When aluminum substituting for gallium (AlGa) in AgAu5Ga (#123) (substitution level 1/4) is calculated with GGA-PBEsol, the substitutional energy is -0.57 eV.